Task: estimate the optB88-vdW result for Sn-site Ga (Ga_Sn) (site 3 of 3) in SrSn5Te6 (space group C2/m) (1 out of 15) (remark: doubtful: it includes the strain energy of another functional's geometry).
Answer: energy of substitution 0.17 eV

Task: estimate the GGA-PBEsol result for Cu-site Ag (Ag_Cu) in Cu2In2S3Te (space group C2) (1 out of 8).
Answer: energy of substitution 0.29 eV